DFT (r2SCAN) gives a neutral ruthenium-site vacancy (V_Ru) (next to 8 Al, 1 Pt and 5 Ru) in Ru₂Pt₂NiAl₅ (P4mm) (cell size N_atoms = 40) an average DOS within approximately ±0.4 eV of the Fermi level of 0.345 states/eV per atom.

PET-OMat-S (machine-learned potential) gives NbW₇C₈ (Fm-3m) (remark: doubtful: the cell and its end members may not have kept one structure) an energy relative to the composition-weighted average of NbC and WC in their Fm-3m forms of -1.841 meV atom⁻¹.

DFT (r2SCAN) gives a neutral native strontium interstitial (Srᵢ) in LiSrN (P4₂/mmc) (cell size N_atoms = 24) a calculated largest energy gap near the Fermi level of 0.694 eV and a calculated energy gap between occupied and unoccupied states of 0.000 eV.

r²SCAN+rVV10 gives a (10-10)-oriented film of zirconium(III) nitride (film thickness ~8 Å) a workfunction of 3.75 eV.

DFT-PBE gives the (10-10) surface of NiAs-type VP (P63/mmc) (10.9 Å film) a mean nearest-neighbor separation of 2.354 angstrom, a geometric slab thickness excluding atomic radii of 9.996 angstrom and a shortest nearest-neighbor distance of 2.301 angstrom.

PET-OMAD-S (machine-learned potential) gives TiMoC (P3m1) (remark: doubtful: the cell is unstable against strain in DFT) a G_VRH of 71.65 GPa, a modulus of elasticity (Hill average) of 193.2 GPa, an elastic modulus C11 of 394.6 GPa, an elastic modulus C12 of 122.8 GPa, an elastic modulus C13 of 123.9 GPa and an elastic modulus C33 of 379.1 GPa.

DFT-PBEsol gives the L10 NiFe (110) surface (P4/mmm) (film 5.2 angstroms in thickness) a mean nearest-neighbor separation of 2.444 angstrom, a geometric slab thickness excluding atomic radii of 3.470 angstrom and a shortest nearest-neighbor distance of 2.431 angstrom.

SevenNet-l3i5 (machine-learned potential) predicts that Ga₄SnO₈ (C2/m) has a G_VRH of 61.32 GPa, a modulus of elasticity (Hill average) of 160.8 GPa and a ν (Hill average) of 0.311.